Simulation summary

Calculations on SiO2 in Fd-3m (+2.4% uniaxial strain along [111]) with LDA yield a ΔE vs. the undeformed cell of 6.063 meV per atom and a stress along the uniaxial loading direction (positive for tension) of 4.780 GPa.
With r²SCAN+SOC, we obtain for zinc-blende CdTe in F-43m (-1% uniaxial strain along [111]) a ΔE vs. the undeformed cell of 0.549 meV per atom and a stress along the uniaxial loading direction (positive for tension) of -0.499 GPa.
Calculations on PbBe$_2$Ge$_2$ in P4/nmm, No. 129 (uniaxially strained by +3% along [100]) with PET-OMAD-S (machine-learned potential) yield a ΔE vs. the undeformed cell of 2.691 meV per atom and a stress along the uniaxial loading direction (positive for tension) of 1.655 GPa.
Calculations on double perovskite Cs$_2$InSbBr$_6$ (under biaxial strain of -1% in the (111) plane) with GGA-PBE yield a ΔE vs. the undeformed cell of 0.409 meV per atom and an average in-plane stress (tensile positive) of -0.167 GPa.